DFT results

Compound & Symmetry & Case & Method & Remark & Result \\
\hline
hafnium diboride (HfB2) & P6/mmm & Mn atom occupying a B lattice site (Mn_B), chemical potentials bounded by the elemental phases or spontaneous vacancy formation, competing compounds not considered & optB86b-vdW on r2SCAN geometries & not checked against measurements; may not be converged with the cell's size & solution energy (Hf-rich, Mn from bulk Mn) 3.41 eV; solution energy (B-rich, Mn from bulk Mn) 4.98 eV \\
an extra W atom in porous organosilicate glass (SiCOH) with two methyl groups to three Si & - & charge +1, Fermi level at mid-gap, mean over cells' lowest sites & r2SCAN & not checked against measurements; the glass is a bond-switching model & solution energy (against bulk W) 5.73 eV; solution energy (against a free W atom) -2.20 eV \\
molybdenum mononitride (MoN) & Pnma & Ir at an interstitial site (Ir_i) & RPBE on r2SCAN geometries & not checked against measurements; the perfect host can distort, which makes this less sure & solution energy (against bulk Ir) 7.71 eV \\
an extra Pt atom in fluorosilicate glass (SiOF) with 7% F & - & charge +2, Fermi level at mid-gap, mean over cells' lowest sites & HSE06 on r2SCAN geometries & not checked against measurements; the glass is a bond-switching model & solution energy (against a free Pt atom) 1.24 eV \\
Ru2Al3 & I4/mmm & S bound to the Ru vacancy, S coordination: 4 Ru + 5 Al, one Al shifted from Al site to Ru site, includes vacancy creation, reference states: gaseous S2 for S, pure element for removed Ru & PBEsol on rescaled r2SCAN geometries & not checked against measurements & solution energy (without zero-point energy) 0.25 eV; solution energy (with zero-point energy from r2SCAN) 0.29 eV \\
niobium trialuminide (NbAl3) & I4/mmm & Sn atom occupying an Al lattice site (Sn_Al), lowest-energy inequivalent site, rich limits bounded by the elemental phases or spontaneous vacancy formation, competing compounds not considered & RPBE on r2SCAN geometries & not checked against measurements & solution energy (Nb-rich, Sn from bulk Sn) 0.36 eV; solution energy (Al-rich, Sn from bulk Sn) 0.91 eV \\
RuAl & Pm-3m & Br trapped at a vacancy of Ru, Br next to 8 Al and 6 Ru, including the vacancy's formation, Br taken from Br2 gas, removed Ru referred to the pure element & PBEsol on rescaled r2SCAN geometries & not checked against measurements & solution energy (without zero-point energy) 3.08 eV; solution energy (with zero-point energy from r2SCAN) 3.08 eV \\
extra Ga atom in low-density amorphous SiO2 & - & charge q = +1, EF − E_VBM = Eg/2, mean of the per-cell minimum-energy sites & HSE06 on r2SCAN geometries & not checked against measurements; the glass is a bond-switching model & solution energy (against a free Ga atom) -1.98 eV \\
added Ir atom in a-SiOCN (11% H) & - & charge state 0, averaged over the lowest-energy site in each cell & PBEsol on r2SCAN geometries & not checked against measurements; the glass is a bond-switching model & solution energy (against bulk Ir) 3.04 eV; solution energy (against a free Ir atom) -5.34 eV \\
niobium diboride (NbB2) & P6/mmm & H at an interstitial site (H_i), energetically preferred site, H with 1 neighboring B, referenced to H2 gas & r2SCAN & not checked against measurements; the real crystal is probably full of vacancies, unlike this ideal one & solution energy (without zero-point energy) 2.37 eV; solution energy (with zero-point energy) 2.46 eV \\
cobalt disilicide (CoSi2) & Fm-3m & H bound to the Si vacancy, 1 Si and 2 Co around the H atom, energy to form the vacancy counted, H2 gas as the H source, removed Si placed in a pure Si reservoir & r2SCAN & not checked against measurements & solution energy (without zero-point energy) 2.33 eV; solution energy (with zero-point energy) 2.36 eV \\
palladium silicide (Pd2Si) & P-62m & In atom occupying a Pd lattice site (In_Pd), lowest-energy inequivalent site, rich limits bounded by the elemental phases or spontaneous vacancy formation, competing compounds not considered & PBEsol on r2SCAN geometries & not checked against measurements & solution energy (Pd-rich, In from bulk In) 1.25 eV; solution energy (Si-rich, In from bulk In) 0.10 eV \\
iridium oxide (IrO2) & P4_2/mnm & Rh atom occupying an O lattice site (Rh_O) & r2SCAN & not checked against measurements & solution energy (against bulk Rh and O2) 6.39 eV \\
an extra Sn atom in phosphosilicate glass with one P to eight Si & - & charge 0, mean over cells' lowest sites & HSE06 on r2SCAN geometries & not checked against measurements; the glass is a bond-switching model & solution energy (against a free Sn atom) -1.38 eV \\
titanium trialuminide (TiAl3) & I4/mmm & Br bound to the Ti vacancy, Br coordinated by 3 Ti and 9 Al, one Al displaced from its site onto the Ti sublattice, vacancy formation energy included, Br from HBr with H2 as by-product, removed Ti referenced to elemental Ti & RPBE on rescaled r2SCAN geometries & not checked against measurements & solution energy (without zero-point energy) 4.26 eV; solution energy (with zero-point energy from r2SCAN) 4.26 eV \\
Ta4N3 & I4/mmm & W at an interstitial site (W_i), vacancy-ordered rock-salt structure & RPBE on r2SCAN geometries & not checked against measurements & solution energy (against bulk W) 8.73 eV \\
divanadium nitride (V2N) & P-31m & Ti atom occupying a vanadium lattice site (Ti_V) & RPBE on r2SCAN geometries & not checked against measurements & solution energy (against bulk Ti and bulk V) -0.52 eV \\
hafnium nitride (HfN) & Fm-3m & Mg atom occupying a Hf lattice site (Mg_Hf), chemical potentials bounded by the elemental phases or spontaneous vacancy formation, competing compounds not considered & PBEsol on r2SCAN geometries & not checked against measurements & solution energy (Hf-rich, Mg from bulk Mg) 0.69 eV; solution energy (N-rich, Mg from bulk Mg) -1.20 eV \\
WC & P-6m2 & interstitial Sb & r2SCAN & not checked against measurements; it pushes an atom of C off its site & solution energy (against bulk Sb) 13.22 eV \\
TiSi2O6 in non-crystalline form & - & one He atom, lowest-energy solute site in one amorphous cell, centred 2.76 Å from the nearest atom of the solute-free host, minimum solute–host separation r(He–O) = 2.84 Å & PBE0-D3(BJ) on r2SCAN+rVV10 geometries & not checked against measurements; a learned potential made the glass; bonds of the glass change; counted from a lower form of the glass & solution energy (from the free gas, negative if bound) -0.04 eV \\
Al3O3N in non-crystalline form & - & one triplet O2 molecule, lowest-energy solute site in one amorphous cell, centred 2.18 Å from the nearest atom of the solute-free host, minimum solute–host separation r(O–Al) = 2.16 Å & rev-vdW-DF2 on r2SCAN+rVV10 geometries & not checked against measurements; a learned potential made the glass; the search can miss sites where the gas takes an electron or reacts; the gas is partly an ion, which semilocal DFT favours; another electronic state may be lower & solution energy (from the free gas, negative if bound) 1.17 eV \\
single interstitial Sn atom in a-Si2N2O & - & charge q = +1, EF − E_VBM = Eg/2, mean of the per-cell minimum-energy sites & r2SCAN+rVV10 on r2SCAN geometries & not checked against measurements; a learned potential made the glass; the guest binds to a flaw of the glass in some cells & solution energy (against bulk Sn) 2.32 eV; solution energy (against a free Sn atom) -1.07 eV \\
Ti_i in a-SiN:H ([H] = 20 at.%) & - & charge q = +1, EF − E_VBM = Eg/2, mean of the per-cell minimum-energy sites & HSE06 on r2SCAN geometries & not checked against measurements; the glass is a bond-switching model & solution energy (against a free Ti atom) -5.08 eV \\
VN & P-6m2 & Bi on N's site & r2SCAN & not checked against measurements & solution energy (against bulk Bi and N2) 14.48 eV \\
single interstitial Bi atom in a-Ni50Zr50 & - & starting positions at the largest voids, after relaxation, mean over sites & RPBE on r2SCAN geometries & not checked against measurements; a learned potential made the glass & solution energy (against bulk Bi) 0.48 eV; solution energy at the easiest hop's saddle (against bulk Bi) 1.63 eV \\
RhAl & Pm-3m & In on Rh's site & r2SCAN & not checked against measurements; may not be converged with the cell's size & solution energy (against bulk In and bulk Rh) 4.53 eV \\
rhenium (Re) & P6_3/mmc & F at an interstitial site (F_i), energetically preferred site, F with 4 neighboring Re, referenced to F2 gas & PBEsol on rescaled r2SCAN geometries & not checked against measurements & solution energy (without zero-point energy) 2.22 eV; solution energy (with zero-point energy from r2SCAN) 2.29 eV \\
GeO2 in non-crystalline form & - & one NH3 molecule, lowest-energy solute site in one amorphous cell, centred 2.35 Å from the nearest atom of the solute-free host, minimum solute–host separation r(N–Ge) = 2.09 Å & r2SCAN+rVV10 & not checked against measurements; a learned potential made the glass & solution energy (from the free gas, negative if bound) -1.22 eV; zero-point correction to the solution energy 0.15 eV \\
Mo2C & Pbcn & Os on C's site, rich limits set by the pure elements or spontaneous vacancies, ignoring other compounds & PBEsol on r2SCAN geometries & not checked against measurements & solution energy (Mo-rich, Os from bulk Os) 5.35 eV; solution energy (C-rich, Os from bulk Os) 5.96 eV \\
single interstitial In atom in a-LaAlO3 & - & charge state 0, averaged over the lowest-energy site in each cell & r2SCAN & not checked against measurements; a learned potential made the glass; charge or spin leaves the guest in some cells & solution energy (against bulk In) 2.48 eV; solution energy (against a free In atom) 0.08 eV \\
IrSi & Pnma & Nb on Ir's site & RPBE on r2SCAN geometries & not checked against measurements & solution energy (against bulk Nb and bulk Ir) 0.74 eV \\
tantalum nitride (TaN) & P-6m2 & Cd atom occupying a Ta lattice site (Cd_Ta), chemical potentials bounded by the elemental phases or spontaneous vacancy formation, competing compounds not considered & PBEsol on r2SCAN geometries & not checked against measurements; a structure wasn't relaxed in its final electronic state & solution energy (Ta-rich, Cd from bulk Cd) 5.37 eV; solution energy (N-rich, Cd from bulk Cd) 2.70 eV \\